DFT results

4-layer MoS₂ with AbA BcB CaC BcB stacking, stacking written from the bottom layer up, anion sites capitalized by rev-vdW-DF2 (remark: not checked against measurements; this method probably binds layers somewhat too strongly) -> interlayer adhesion energy per interface 22.66 meV/Å²